First-principles data

Within HSE06, with a core hole, ZnSb2O4 in P42/mbc (element: O) is found to have a difference between the highest and lowest site-resolved oxygen 1s binding energies in HSE06 of 0.82 eV.
Hf3Sb2O9 in C2 (element: O) was studied in HSE06, with a core hole, where its difference between the highest and lowest site-resolved oxygen 1s binding energies in HSE06 equals 0.90 eV.
Within HSE06, with a core hole, Y2Ti3O9 in Pnma is found to have a difference between the highest and lowest site-resolved oxygen 1s binding energies in HSE06 of 0.32 eV.
Ba8Al16O31 in P312 (element: O) was studied in HSE06, with a core hole, where its difference between the highest and lowest site-resolved oxygen 1s binding energies in HSE06 equals 0.42 eV.
Sn3W2O9 in P6_3/m (element: O) was studied in HSE06, with a core hole, where its difference between the highest and lowest site-resolved oxygen 1s binding energies in HSE06 equals 0.53 eV.